Calculated properties

Formula; System; Functional; Remark; Mean optical dielectric constant
P21/c HfO2 with Se substituting for 6.25% of the anions; fully relaxed Hf32O60Se4 supercell; HSE06; not checked against measurements; 4.70
polar orthorhombic (Pca21) ZrO2 with Eu on 6.25% of the cation sites and compensating vacancies on 1.56% of the O sites; stress-free, one quasi-random Zr30Eu2O63 cell; PBEsol; not checked against measurements; 5.43
polar orthorhombic (Pca21) Hf0.5Zr0.5O2 with Y on 12.5% of the cation sites and Mo on 6.25% of the cation sites; stress-free, one quasi-random Hf13Zr13Y4Mo2O64 cell; PBEsol; not checked against measurements; 5.44
titanium-doped Hf0.25Zr0.75O2, monoclinic P21/c polymorph, 3.12% cation-site doping; zero stress, one Zr24Hf7TiO64 special quasirandom structure (SQS); LDA; not checked against measurements; 5.30
monoclinic Hf0.5Zr0.5O2, space group P21/c, with Sc on 12.5% and W on 6.25% of cation sites; zero stress, one Hf13Zr13Sc4W2O64 special quasirandom structure (SQS); r2SCAN+rVV10; not checked against measurements; 4.87
o-HfO2 (Pca2_1) anion-doped with S on 6.25% of the anion sublattice; fully relaxed Hf32O60S4 supercell; r2SCAN; not checked against measurements; 5.12
P42/nmc tetragonal Hf0.5Zr0.5O2, Ho on 18.8% of cation sites, compensating O vacancies on 4.69% of O sites; zero stress, one Hf13Zr13Ho6O61 special quasirandom structure (SQS); HSE06; "not checked against measurements; the tetragonal cell is distorted, and is tetragonal only on average; nearer to cubic than to tetragonal"; 4.42
monoclinic ZrO2, space group P21/c, with Ge on 6.25% and Ti on 6.25% of cation sites; zero stress, one Zr28Ge2Ti2O64 special quasirandom structure (SQS); HSE06; not checked against measurements; 4.56
polar Pca2₁ ZrO2 with anion-site C at 3.12% and charge-compensating O vacancies at 3.12% of the O sites; fully relaxed Zr32C2O60 supercell; PBEsol; not checked against measurements; 5.83
monoclinic (P21/c) Hf0.5Zr0.5O2 with Se on 6.25% of the anion sites; stress-free, one quasi-random Hf16Zr16O60Se4 cell; r2SCAN+rVV10; not checked against measurements; 5.42
P42/nmc tetragonal Hf0.25Zr0.75O2, Gd on 6.25% of cation sites, compensating O vacancies on 1.56% of O sites; zero stress, one Zr23Hf7Gd2O63 special quasirandom structure (SQS); r2SCAN; not checked against measurements; 4.93
tetragonal Hf0.5Zr0.5O2 (P42/nmc) whose cation sites are 12.5% La and 6.25% Ti and whose O sites are 3.12% vacant for charge compensation; zero stress, one Hf13Zr13La4Ti2O62 special quasirandom structure (SQS); PBEsol; "not checked against measurements; the tetragonal cell is distorted, and is tetragonal only on average"; 5.34
P42/nmc-phase ZrO2 whose cation sites are 3.12% Sc and whose anion sites are 1.56% H; zero stress, one Zr31ScO63H special quasirandom structure (SQS); HSE06; not checked against measurements; 4.74
La,Mo-codoped polar orthorhombic Hf0.5Zr0.5O2 (Pca2₁) with 12.5% La and 6.25% Mo on the cation sites; zero stress, one Hf13Zr13La4Mo2O64 special quasirandom structure (SQS); HSE06; "not checked against measurements; the polar phase is strongly distorted"; 4.55
Sc- and H-doped o-HfO2 (Pca2₁), Sc on 6.25% of cation sites and H on 3.12% of anion sites; zero stress, one Hf30Sc2O62H2 special quasirandom structure (SQS); r2SCAN+rVV10; not checked against measurements; 4.74
monoclinic (P21/c) ZrO2 with Sr on 6.25% of the cation sites and W on 6.25% of the cation sites; stress-free, one quasi-random Zr28Sr2W2O64 cell; HSE06; not checked against measurements; 4.54
monoclinic HfO2, space group P21/c, with Sr on 6.25% and Ta on 12.5% of cation sites; zero stress, one Hf26Ta4Sr2O64 special quasirandom structure (SQS); HSE06; not checked against measurements; 4.31
monoclinic (P21/c) HfO2 with Pr on 18.8% of the cation sites and compensating vacancies on 4.69% of the O sites; stress-free, one quasi-random Hf26Pr6O61 cell; r2SCAN; not checked against measurements; 4.43
La,W-codoped polar orthorhombic Hf0.5Zr0.5O2 (Pca2₁) with 6.25% La and 3.12% W on the cation sites; zero stress, one Zr15Hf14La2WO64 special quasirandom structure (SQS); LDA; not checked against measurements; 5.40
tetragonal Hf0.5Zr0.5O2 (P42/nmc) whose cation sites are 6.25% La and 6.25% Gd and whose O sites are 3.12% vacant for charge compensation; zero stress, one Hf14Zr14La2Gd2O62 special quasirandom structure (SQS); r2SCAN+rVV10; "not checked against measurements; the tetragonal cell is distorted, and is tetragonal only on average"; 4.84
titanium-doped Hf0.75Zr0.25O2 in the polar Pca2_1 phase, Ti on 3.12% of cation sites; zero stress, one Hf23Zr8TiO64 special quasirandom structure (SQS); PBEsol; not checked against measurements; 5.31
lanthanum-doped monoclinic HfO2 (P21/c) with a dopant cation fraction of 12.5%, compensating oxygen vacancies at a site fraction of 3.12% and the dopants filling neighboring cation planes one by one along the polar phase's c direction; fully relaxed Hf28La4O62 supercell; LDA; not checked against measurements; 4.94
HfO2, tetragonal, S.G. P42/nmc, cation sites 3.12% Al and 3.12% P; zero stress, one Hf30AlPO64 special quasirandom structure (SQS); r2SCAN; "not checked against measurements; the tetragonal cell is distorted, and is tetragonal only on average"; 4.62
Hf0.5Zr0.5O2, tetragonal, S.G. P42/nmc, cation sites 9.38% Sc and 9.38% V; zero stress, one Hf13Zr13Sc3V3O64 special quasirandom structure (SQS); r2SCAN; "not checked against measurements; the tetragonal cell is distorted, and is tetragonal only on average"; 5.05